First-principles data

LiCdHgGaTe4 in I-4; DFT (r2SCAN); E_f -0.6 eV atom⁻¹
Pu4SO3F4 in I-42m; BEEF-vdW (remark: doubtful: it includes the strain energy of another functional's geometry); E_f -3.2 eV atom⁻¹